| Compound | Symmetry | System | Functional | Remark | Result |
|---|---|---|---|---|---|
| orthorhombic Cd2 Hg1 S1 Te3 Zn1 | Amm2, #38 | - | HSE | - | E_f -0.5 eV/atom |
| tetragonal Cd1 Ir1 Zn2 | I-4m2, #119 | - | PET-OMat-S (machine-learned potential) | - | B0 134 GPa |
| CrMo3Ru2 | R-3m | +1.2% biaxial strain in the (11-20) plane | r²SCAN | without LO-TO splitting | maximum zone-center phonon frequency (no LO-TO splitting) 376 cm-1 |
| Ti5Ru | Cmmm | - | HISS | - | average volume per atom 16 A^3/atom |
| orthorhombic CuGeO3 | Pmma | -1% biaxial strain in the (001) plane | r2SCAN+rVV10 | not the ground state | maximum site-projected spin moment 0.686 μ_B |
| orthorhombic K2 Se1 | Fdd2, #43 | - | PET-OMat-S (machine-learned potential) | without LO-TO splitting | maximum zone-center phonon frequency (no LO-TO splitting) 149 cm-1 |
| hexagonal Ca1 Pd5 | P6/mmm, #191 | - | DFT-LDA | - | density of electronic states g(E) within roughly 0.2 eV on either side of the Fermi level 0.827 states/eV per atom |
| orthorhombic Nb1 W3 | Pmm2, #25 | - | GGA-PBEsol | - | average volume per atom 16 A^3/atom |
| rhombohedral Na1 Sb1 Te2 | R3m, #160 | - | PET-OMat-S (machine-learned potential) | - | lowest ω_opt(Γ) (< 0 if imaginary) 70.01 cm-1 |
| tetragonal Cu1 Ga1 Mg2 Se4 | I-42m, #121 | under uniaxial strain of +0.8% in the [110] direction | r²SCAN | - | average volume per atom 24 A^3/atom |
| Ca4N2ClI | R-3m | - | r²SCAN | - | hole effective mass (harmonic mean over directions) 0.825 m₀ |
| monoclinic Pd1 S4 Sn1 | C2/m, #12 | - | r2SCAN+D3(BJ) | - | E_f -0.5 eV/atom |
| W2N | P63/mmc | +0.8% biaxial strain in the (0001) plane | r²SCAN | - | strain component in the direction normal to (0001) -0.464 % |
| cubic F3 In1 V1 | Pm-3m, #221 | - | AM05 | - | E_f -1.9 eV/atom |
| tetragonal As4 B3 Sb1 | P-4m2, #115 | - | r²SCAN | - | average volume per atom 17 A^3/atom |
| rhombohedral Al1 Cd1 P1 S1 | R3m, #160 | - | B1WC | - | calculated electronic band gap 2.7 eV |
| hexagonal C1 Sc1 Te1 Y1 | P-6m2, #187 | - | HISS | - | density of electronic states g(E) within roughly 0.2 eV on either side of the Fermi level 0.072 states/eV per atom; isotropic shear modulus μ (Hill approximation) 66.04 GPa; Hill Young's modulus EH 163.4 GPa; c11 179.4 GPa; c12 67.00 GPa; c13 57.31 GPa |
| tetragonal ordered Cd0.25Zn0.75O | P-4m2, #115 | - | BLYP | - | c13 103.9 GPa; c33 130.9 GPa; c44 46.58 GPa; Voigt-Reuss-Hill Poisson ratio ν_VRH 0.383; aggregate compressional wave velocity VP 5.248 km/s; transverse acoustic velocity vT in polycrystalline form 2.287 km/s |
| Al6P5As | C222 | +2.4% uniaxial strain along [010] | DD-r2SCANH | - | calculated direct band gap 2.324 eV |
| rhombohedral Bi2 S3 Sb2 Te3 | R-3m, #166 | - | HSE06+D3(BJ) | - | average volume per atom 27 A^3/atom |
| rhombohedral Ga6 Si5 | R-3c, #167 | - | GGA-PBEsol | - | E_f 0.1 eV/atom |
| cubic Ag1 Al1 Cu1 Ir1 | F-43m, #216 | - | SOGGA11 | - | c44 84.70 GPa; Voigt-Reuss-Hill Poisson ratio ν_VRH 0.416 |
| tetragonal Al1 Cu6 Ir1 | P4/mmm, #123 | - | GGA-PBEsol | - | lowest ω_opt(Γ) (< 0 if imaginary) 118.2 cm-1; phonon-limited basal-plane resistivity at 300 K 7.053 μΩ·cm; 300 K lattice-scattering resistivity along c 8.847 μΩ·cm; λep 0.147; electronic mean free path at T = 300 K 20.20 nm |
| tetragonal Cr1 Mn2 Ni1 | P4/mmm, #123 | +1.5% [100] uniaxial strain, lateral dimensions fixed | PET-OMat-S (machine-learned potential) | without LO-TO splitting | maximum zone-center phonon frequency (no LO-TO splitting) 262 cm-1 |